Simulation summary

According to r2SCAN meta-GGA, Ca$_2$MnNi$_6$ (space group Imm2, No. 44) has a density of 6.40 g/cm³, a cohesive energy of 4.04 eV/atom and a states at Fermi level of 0.611 per eV per atom.